r2SCAN run on Ba2CuAu6Ge [R-3m] finished: DOS at the Fermi level = 0.42 per eV per atom
r2SCAN run on UCoAl [P-62m] finished: 6d-projected electron count per U site in the occupied bands = 3.1, centroid of the occupied U 6d PDOS (EF = 0) = -2.65 eV, 5f-projected electron count per U site in the occupied bands = 2.9, centroid of the occupied U 5f PDOS (EF = 0) = -0.92 eV, 3d-projected electron count per Co site in the occupied bands = 7.8, centroid of the occupied Co 3d PDOS (EF = 0) = -2.01 eV